DFT results

Task: estimate the r2SCAN meta-GGA result for MnPd6Ga5 (Cmmm).
Answer: volume 15 Å³/atom